compound	symmetry	system	method	remark	result
amorphous InGaZnO4 cooled from the melt at 3 K/ps	-	Ga atom (with a share of the trapped electrons; neighbours O at 1.87, 1.89 and 1.93 Å; nearest metal In at 2.67 Å; 3.57 Å from the defect) at interstitial H (charge -1; as a hydroxyl; nearest metals Ga at 2.4 Å, In at 2.5 Å, Zn at 2.6 Å, In at 2.6 Å and Ga at 3.5 Å)	r²SCAN ΔSCF	not checked against measurements; a learned potential made the glass; metals trap two of the electrons, and in HSE06 such forms are almost never as stable as charge +1; includes a lasting rearrangement of the glass; without the cell's charged background, about 0.2 eV higher per unit of positive charge	core-level Ga 2p binding-energy shift (relative to its element's mean in the defect-free film) -0.27 eV
Rh(EtCp)(CO)2/purge/NH3/purge/H2/purge sequence for thermal ALD of Rh on Rh(111)	-	doses: 10 Pa for 2 s then 100 Pa for 10 s then 100 Pa for 10 s, with 5 s purges	a mean-field microkinetic model on RPBE//rev-vdW-DF2 (worse than guessing on published processes)	this model missed its lab check; the model has no sink for the precursor's carbon, so any that stays limits growth; no sign that the precursor is stable; near this end, growth that counts as self-limited may still rise with the dose	highest temperature of the ALD window (scanned from 50 to 400 °C) 125 °C
acid hydrolysis of the Si–O bond in the low-k organosilicate cluster model Si(CH3)2F-OSiH3 by aqueous H3O⁺	-	3 further explicit waters, etchant at 1 mol/L, associative path	B3LYP-D4/C-PCM	this method missed its lab check; probably too high, as the hydronium must stay beside the bond	Gibbs energy rise at 25 °C (between the two points that set ωB97M-V's barrier) 108.6 kJ/mol
an isolated pair of neutral Cs and Bi atoms	-	lowest electronic state found, the interaction energy over the bare nuclei's repulsion	scalar-relativistic r²SCAN	not checked against measurements; lacks spin-orbit coupling, which matters here	screening function (2 Å apart) 0.000318; screening function (2.2 Å apart) 0.000165; screening function (2.4 Å apart) 8.07e-05; screening function (2.6 Å apart) 3.78e-05; screening function (2.8 Å apart) -3.89e-06; screening function (3 Å apart) -2.94e-05
single gas-phase pair of neutral Ni and Te atoms	-	lowest electronic state found	scalar-relativistic r²SCAN	-	energy of the next electron configuration found above the lowest (1.4 Å apart) 1 eV; energy of the next electron configuration found above the lowest (1.5 Å apart) 1 eV; energy of the next electron configuration found above the lowest (1.8 Å apart) 0.91 eV; energy of the next electron configuration found above the lowest (2 Å apart) 0.56 eV; energy of the next electron configuration found above the lowest (2.2 Å apart) 0.32 eV
ferroelectric strontium bismuth tantalate	-	Sb_Sr defect	r²SCAN with HSE06 band edges	the host's gap is unsure	transition level above valence band (+3/+1) 1.39 eV; transition level below conduction band (+3/+1) 2.38 eV
reaction SiCH2CHCH2* → CH2CHCH2* + Si* on Si-terminated IrSi(011) (axes b < a < c)	-	-	r²SCAN+rVV10//rev-vdW-DF2	the same calculation in rev-vdW-DF2 missed its lab check; only an estimate, as no saddle converged	activation barrier from the adsorbed reactant 0.49 eV
a free-standing (100) film of 8 cation layers cut from tetragonal (P42/nmc) Hf0.5Zr0.5O2	-	indexed on a 3.6 × 3.6 × 5.2 Å cell, Hf and Zr in alternate planes, with 3 × (O replaced by NH) on each face per 37 Å² cell	r²SCAN+rVV10	not checked against measurements; it may have no barrier to the lower form; rough, as the bare film leaves this phase; only metastable	energy change from the bare film (per O replaced by NH, taking up NH3 and giving off H2O, negative if favorable) 1.109 eV
pristine Cu(111) after an uptake of 4.6 H atoms nm⁻²	-	recoil ejection of H from the surface, kick along the outward normal to the H atom, which has 3 H-Cu bonds to the surface and is outermost, 0.66 nm² cell at 0 K	r²SCAN molecular dynamics	not checked against measurements	outward kinetic energy left to the H once it has escaped (estimated after a recoil of 2.782 eV) 0.07 eV; outward kinetic energy left to the H once it has escaped (estimated after a recoil of 4.083 eV) 1.37 eV
Ce-doped monoclinic HfO2 (P21/c) with 12.5% of cation sites substituted	-	stress-free, one quasi-random Hf28Ce4O64 cell	HSE06 on r²SCAN+rVV10 geometries	not checked against measurements	highest filled level relative to the polar Pca21 phase's (aligned at the anions) 0.01 eV; lowest empty level relative to the polar Pca21 phase's (aligned at the anions) 0.07 eV
ruthenium	P63/mmc	Nb substituting for Ru at the basal ⟨a⟩ edge dislocation, Burgers vector 1/3⟨11-20⟩, line along ⟨1-100⟩, glide plane (0001), one defect per 9.3 Å of line	r²SCAN on PBEsol geometries	this method missed its lab check in other metals	binding energy to the dislocation (positive if they attract) 1.26 eV
rock-salt scandium monoselenide	-	r2SCAN structure	r²SCAN+SOC	the lattice has imaginary phonons at 295 K in one or more functionals	ballistic conductance per area (across the (001) plane) 0.709 ×10¹⁵ S/m²; ballistic conductance per area (across the (110) plane) 0.791 ×10¹⁵ S/m²; ballistic conductance per area (across the (111) plane) 0.830 ×10¹⁵ S/m²
bilayer of MoSSe (Se-Mo-S from the bottom) on MoSe2 in AbA AbA stacking	-	sites lettered from the bottom, anions in capitals, strained to a common lattice	LDA	not checked against measurements	energy relative to AbA BcB stacking 68.74 meV per unit cell; interlayer spacing between the facing atomic planes 3.814 Å; electrostatic potential step (vacuum above minus below) -707.0 mV
(1,3-cyclohexadiene)(methylcyclopentadienyl)iridium adsorbed on α-cristobalite SiO2(101) with 4.9 single silanols per nm²	-	coverage 0.61 per nm², intact	r²SCAN+rVV10	-	deformation energy of the surface 0.15 eV; deformation energy of the adsorbate 0.03 eV; interaction energy of the deformed adsorbate and surface -1.10 eV; nonlocal dispersion term of the adsorption energy -0.51 eV
an antiparallel bilayer of GaSe-type AlTe on InSe midway between AbbA BaaB and AbbA CbbC stacking	-	sites lettered from the bottom, anions in capitals, strained to a common lattice	optB86b-vdW	not checked against measurements; sensitive to the choice of valence shells	energy relative to AbbA BaaB stacking 16.30 meV per unit cell; interlayer spacing between the facing atomic planes 3.367 Å
Zr4Al3	P6/mmm	N_i defect	PBEsol	not checked against measurements	formation energy relative to that of N's most stable site (extreme Zr-rich limit, where a native defect costs no energy) 0.00 eV; formation energy relative to that of N's most stable site (extreme Al-rich limit, where a native defect costs no energy) 0.00 eV; formation energy relative to that of N's most stable site (chemical potentials midway between their two extremes) 0.00 eV
BaZrO3 crystallized in a perovskite lattice	-	(001) film at +3% biaxial strain, space group Ima2, pseudocubic axes a ≤ b, single domain at 0 K and fixed strain	r²SCAN+rVV10 with PBEsol's Born charges and ε∞	not checked against measurements; functionals disagree on how polar it is; the cell is polar, so this may be a frozen ferroelectric's response; its symmetry isn't settled	mean static permittivity 412; static permittivity normal to the film 37.2; static permittivity along a 600; static permittivity along b 600; static permittivity along c 37.2
B-doped wurtzite AlN with B on 4.17% of cation sites	-	(0001) film at +3% biaxial strain, one quasi-random Al46B2N48 cell	PBEsol	the same calculation in r2SCAN+rVV10 missed its lab check	electromechanical coupling kt² 16.5 %
3C-SiC	F-43m	Pt on Si's site, charge +2, no free-carrier scattering, 1e20 defects/cm³	PBEsol (partly with r²SCAN force constants) + T-matrix and Boltzmann transport	the same calculation in r2SCAN missed its lab check on dopants that give free carriers; the defect's scattering is probably a little low; from a small supercell, whose images affect the defect strongly	mean phonon-defect scattering rate from the force-constant change alone (2 THz) 0.082 ns⁻¹; mean phonon-defect scattering rate from the force-constant change alone (3 THz) 0.46 ns⁻¹; mean phonon-defect scattering rate from the force-constant change alone (4 THz) 1.6 ns⁻¹; mean phonon-defect scattering rate from the force-constant change alone (6 THz) 15 ns⁻¹; mean phonon-defect scattering rate from the force-constant change alone (8 THz) 120 ns⁻¹; mean phonon-defect scattering rate from the force-constant change alone (12 THz) 61 ns⁻¹
Al(CH2CHCH2)(C2H5)* → Al(C2H5)* + CH2CHCH2* on Al/Rh-terminated RhAl(110)	-	-	harmonic transition-state theory on r²SCAN+rVV10//rev-vdW-DF2	the same calculation in rev-vdW-DF2 missed its lab check on barriers	log10 of the backward rate constant in s⁻¹ (300 °C, per site at unit coverages) 7.4
fluorinated monoclinic HfO2(-111) with a surface F density of 18.3 × 10¹⁴ cm⁻²	-	N atom (bonded to 2 C and Hf, and to Hf of the surface; N-C 1.48 to 1.49 Å, N-Hf 2.35 Å, N-surface Hf 2.16 Å) of intact adsorbed Hf(NMe2)4, coverage 0.76 per nm²	r²SCAN ΔSCF on r²SCAN+rVV10 geometries	not checked against measurements; the surface is metastable, as it has a lower form; a bond of the surface opens	core-level N 1s binding-energy shift (relative to N bonded to 2 C and Hf in gaseous Hf(NMe2)4) 2.48 eV; initial-state part of the N 1s shift (relative to N bonded to 2 C and Hf in gaseous Hf(NMe2)4) 3.51 eV; final-state (screening) part of the N 1s shift (relative to N bonded to 2 C and Hf in gaseous Hf(NMe2)4) -1.03 eV
amorphous 1:1:4 indium-gallium-zinc oxide	-	In atom (bonded to 5 O and 1 H; to 5 O without the defect; 1.91 Å from the defect) at interstitial H (charge -1; as H on metal; nearest metals Zn at 1.7 Å, In at 1.9 Å, Zn at 2.5 Å, In at 2.9 Å and Zn at 3.2 Å)	r2SCAN	such values missed their lab check, which had only other elements; a learned potential made the glass; usually not the lowest form at this charge	quadrupole coupling C_Q of ¹¹⁵In 155 MHz; field-gradient asymmetry η 0.30
amorphous 3:1:2 indium-gallium-zinc oxide	-	O atom (bonded to 1 In and 2 Ga; 2.75 Å from the defect) at an O vacancy holding one H (charge -1; as H on metal; the missing O was bonded to 1 In, 1 Ga and 2 Zn; nearest metals Zn at 1.9 Å, Ga at 1.9 Å, Zn at 2.4 Å, In at 3.2 Å and Ga at 3.4 Å)	r2SCAN	not checked against measurements; a learned potential made the glass; it may ionize in a larger cell; metals trap two of the electrons, and in HSE06 such forms are almost never as stable as charge +1; without the cell's charged background, about 0.2 eV higher per unit of positive charge; with the core hole its sign may differ	initial-state O 1s binding-energy shift (relative to its element's mean in the defect-free film) 0.53 eV; initial-state O 1s binding-energy shift (relative to the same atom without the defect) 0.27 eV
c-CCHCHCHCH on CoAl(110) with mixed Al/Co termination	-	-	optB88-vdW//rev-vdW-DF2	the same calculation in rev-vdW-DF2 missed its lab check	formation energy (against CH4(g) and H2(g)) 5.60 eV